Calculated properties

Ni₆CoMn (P4/mmm, no. 123), V_{Co}⁰ center, calculated in a cell of 32 atoms by PBE → mean outward shift of the defect site's first shell of neighbours -0.013 Å, largest shift of a host atom 0.017 Å
ordered Sn₀.₂₅Si₀.₂₅Ge₀.₅ (R3m, no. 160), Ge_{Si}⁰ center, calculated in a cell of 28 atoms by PBE → mean outward shift of the defect site's first shell of neighbours 0.054 Å, largest shift of a host atom 0.054 Å
ordered WS₁.₇₅Te₀.₂₅ (P3m1, no. 156), V_{S}⁰ center (site 3 of 7), calculated in a cell of 36 atoms by r²SCAN+D3(BJ) → mean outward shift of the defect site's first shell of neighbours -0.022 Å, largest shift of a host atom 0.037 Å
InGa2N3 (P63mc), neutral In vacancy, 36-atom cell by PBEsol → mean outward shift of the defect site's first shell of neighbours 0.045 Å, largest shift of a host atom 0.195 Å